DFT results

Task: estimate the HSE06 on r2SCAN+rVV10 geometries result for AlN (wurtzite), Zn content 16.7% and Hf content 16.7% of cation sites (fully relaxed, single Al₃₂Zn₈Hf₈N₄₈ SQS) (remark: this method missed its lab check).
Answer: calculated E_g (counting any defect levels) 3.20 eV

Q: What does HSE06 on r2SCAN+rVV10 geometries give for the tetragonal (P42/nmc) phase of ZrO₂ doped with Y on 6.25% of cation sites, with 1.56% of the O sites vacant for charge compensation (film constrained in plane to the (111) net of the polar phase, biaxially strained by -2%, own lowest-energy orientation, alloy modeled by one Zr₃₀Y₂O₆₃ SQS) (remark: not checked against measurements)?
A: The calculated E_g (counting any defect levels) is 5.66 eV.